Simulation summary

BaSiO3 (space group P212121) by DFT-r2SCAN (remark: signs depend on the cell's orientation) → purely electronic Pockels coefficient r63 -0.10 pm/V, purely electronic Pockels coefficient r41 -0.10 pm/V, purely electronic Pockels coefficient r52 -0.10 pm/V